{"compound": "a regular As-As bond with added N near the interface of Al2O3 on As-terminated In0.5Ga0.5As(001)", "system": "1.2 Å into the In0.5Ga0.5As from interface 1, the upper As-terminated (001) face of In0.5Ga0.5As against Al2O3", "method": "r²SCAN", "remark": "one site in one model; one charge is only metastable; includes a wider rearrangement of the stack; the same calculation in HSE06 missed its lab check", "(0/-1) charge transition level above the VBM of In₀.₅Ga₀.₅As [eV]": -0.02}